gaseous Ni(dmae)2⁻, doublet, anion of: bis(2-dimethylaminoethoxo)nickel by ωB97X-D3(BJ) → Ni-O distance (center to ligand) 2.024 Å, Ni-N distance (center to ligand) 2.138 Å, N-Ni-N angle 180 degrees, smallest N-Ni-O angle 85 degrees, largest N-Ni-O angle 95 degrees, O-Ni-O angle 175 degrees